Computed values

According to PBEsol, Th4N4BrF3 in I4mm has a hole eff. mass (directional harmonic avg.) of 1.111 m_e.
At the r2SCAN level, MgBe4SSe4 in I-4m2 (remark: doubtful) shows a hole eff. mass (directional harmonic avg.) of 0.566 m_e.
At the MVS level, KBO2 in C2/m (remark: doubtful) shows a hole eff. mass (directional harmonic avg.) of 2.988 m_e.
At the MVS level, BeCuInSe3 in Cm (remark: doubtful) shows a hole eff. mass (directional harmonic avg.) of 0.505 m_e.